CuFeSeTe (Pmm2), +1.6% biaxial strain parallel to (001), zero out-of-plane strain / rev-vdW-DF2 / average DOS within approximately ±0.4 eV of the Fermi level 0.407 states/eV per atom / maximum local spin moment 2.888 μ_B / E(ε) − E(0) 2.476 meV atom⁻¹ / average in-plane normal stress (+ tensile, − compressive) 1.266 GPa